{"compound": "Pb4Hf2Sb2O13", "space_group": "Imm2", "method": "r2SCAN meta-GGA", "zz component of the Hf electric-field-gradient tensor in its principal axis system [×10²¹ V/m²]": -12.3, "quadrupole asymmetry parameter for hafnium": 0.73, "magnitude of the Hf quadrupole coupling constant [MHz]": 999, "highest ν_NQR(Hf) [MHz]": 202, "zz component of the Sb electric-field-gradient tensor in its principal axis system [×10²¹ V/m²]": 7.84, "quadrupole asymmetry parameter for antimony": 0.12}
{"compound": "AuAlBr5", "space_group": "C2/c", "method": "r2SCAN+rVV10", "zz component of the Al electric-field-gradient tensor in its principal axis system [×10²¹ V/m²]": 2.63, "quadrupole asymmetry parameter for aluminum": 0.86, "magnitude of the Al quadrupole coupling constant [MHz]": 9.32, "highest ν_NQR(Al) [MHz]": 2.52}